InSbTe$_{3}$, ultrathin sheet, biaxially strained in plane by +3% / r2SCAN / work function: 5.3 eV